- neutral Ca atom interacting with a neutral Sc atom in vacuum, lowest electronic state found, unrestricted calculation: scalar-relativistic r2SCAN mean-square total spin ⟨S²⟩ at a distance of 0.5 Å 0.76, mean-square total spin ⟨S²⟩ at a distance of 0.6 Å 0.75, mean-square total spin ⟨S²⟩ at a distance of 0.7 Å 0.75, mean-square total spin ⟨S²⟩ at a distance of 0.8 Å 3.75, mean-square total spin ⟨S²⟩ at a distance of 0.9 Å 3.75, mean-square total spin ⟨S²⟩ at a distance of 1 Å 8.75
- gas-phase dissociation HfMe(OMe)⁻ → HfMe⁻ + OCH3: ωB97M-V//ωB97X-D3(BJ) (remark: not checked against measurements) dissociation energy at 0 K 5.36 eV
- surface reaction C₂H₅(a) → CH₃(a) + CH₂(a) on Si-terminated MnP-structured RhSi(011) (axes b < a < c): r2SCAN+rVV10//rev-vdW-DF2 (remark: the same calculation in rev-vdW-DF2 missed its lab check) activation barrier relative to the adsorbed reactant 2.33 eV
- single Ir adatom on α-cristobalite SiO2(101) with 4.9 NH2 per nm², without surface reaction: r2SCAN+rVV10 (remark: this method missed its lab check; the surface is metastable, as it has a lower form) adatom binding energy E_b, free-atom reference (positive = bound) 3.04 eV
- the gas-phase reaction Hf(CH3O)(MeCp)2(CH3) + cyclo[NHSiH2NHSiH2] → Hf(cyclo[NSiH2NHSiH2])(MeCp)2(CH3) + CH3OH, second reactant: a molecular model of a silazane ring of two Si; surface modeled: silicon nitride: ωB97X-D3(BJ) (remark: a structure keeps a stray imaginary mode) entropy of reaction at 298 K and 1 bar -21.1 J/(mol K), change in zero-point energy on reaction 3.0 kJ mol⁻¹
- a regular O atom near the interface of amorphous SiO2 on amorphous InGaZnO4, 0.8 Å into the amorphous InGaZnO4 from interface 1, total charge +1, reaction: O-H → H on another O, sought towards the channel's middle: r²SCAN (remark: one path at one site in one model; may include a change elsewhere in the stack; not checked against measurements) forward reaction barrier 1.22 eV, backward barrier 0.72 eV, ΔE = E_final − E_initial 0.50 eV
- zircon-type hafnium(IV) silicate, P_{Si}, charge 0, spin 1/2, about C2 symmetry, nucleus: Hf with 8 O at 2.11 to 2.27 Å, 3.5 Å from the atom with the most spin, mean of 2 alike: HSE06 (remark: this charge is never the stable one) spin density integrated over the atom's Voronoi cell 0.007 electrons, atomic d spin population ρ_d (PAW sphere) 0.007 electrons
- beta-trisilicon tetranitride, As_{Si}, net charge +1 per defect, number density 1 x 10^20/cm^3, scattering by free charge carriers excluded: r2SCAN + T-matrix and Boltzmann transport (remark: this method missed its lab check on dopants that give free carriers; this method makes the pure crystal's conductivity far too high) average phonon-defect scattering rate at 2 THz due to the mass difference only 0.41 ns⁻¹, average phonon-defect scattering rate at 3 THz due to the mass difference only 3.3 ns⁻¹, average phonon-defect scattering rate at 4 THz due to the mass difference only 10 ns⁻¹, average phonon-defect scattering rate at 6 THz due to the mass difference only 95 ns⁻¹, average phonon-defect scattering rate at 8 THz due to the mass difference only 79 ns⁻¹, average phonon-defect scattering rate at 12 THz due to the mass difference only 52 ns⁻¹
- gas-phase reaction Mo(OMe)6 → MoH(OMe)5 + HCHO: transition-state theory on ωB97M-V//PBE0-D3(BJ) (remark: not checked against measurements) common logarithm of the unimolecular rate coefficient in the high-pressure limit (s⁻¹), 200 °C -9.8, common logarithm of the unimolecular rate coefficient in the high-pressure limit (s⁻¹), 300 °C -5.8, common logarithm of the unimolecular rate coefficient in the high-pressure limit (s⁻¹), 400 °C -2.9
- NO on the pristine bixbyite Y₂O₃ (111) surface, intact molecule, surface coverage 0.52 nm^-2: r2SCAN+rVV10 sum of the net atomic Bader charges over the adsorbate -0.19 e, adsorbate-induced shift of the vacuum level 0.10 eV, size of the Hirshfeld-partitioned spin moment on the adsorbed species 0.94 μB
- a-Al₂O₃ slab with 7.2 surface OH per nm², MoO2Cl2 adsorbed on a full inhibitor layer of ethanethiol (bound by EtSH + OH* → C2H5S* + H2O; 4.5 per nm²), 1.11 nm² surface unit cell: transition-state theory on optB88-vdW//r2SCAN+rVV10 (remark: not checked against measurements; one patch of a glass that a learned potential made; the slab has a lower form; with estimated vibrations) Arrhenius desorption activation energy of the intact molecule at 400 °C 0.92 eV, decadic logarithm of the molecular desorption rate constant in s⁻¹ at 250 °C 9.9, decadic logarithm of the molecular desorption rate constant in s⁻¹ at 400 °C 11.9, decadic logarithm of the molecular desorption rate constant in s⁻¹ at 550 °C 13.2
- monoclinic ordered Hf₀.₅Zr₀.₅O₂ (Pc), Nᵢ, polar orthorhombic phase, alternating Hf/Zr (001) layers, charge state 0, S = 1/2, approximately C1 symmetry: r2SCAN on HSE06 geometries integrated spin density summed over all Hf sites 0.01 electrons, integrated spin density summed over all N sites 0.68 electrons, integrated spin density summed over all O sites 0.31 electrons, integrated spin density summed over all Zr sites 0.00 electrons